When In7GaO12 [#15] is calculated with r2SCAN, the max. principal κL (300 K, BTE, r2SCAN) is 9.63 W/(m·K). We ran r2SCAN on Cu2MgSiSe2S2 [#5] and found that its max. principal κL (300 K, BTE, r2SCAN) is 4.87 W/(m·K).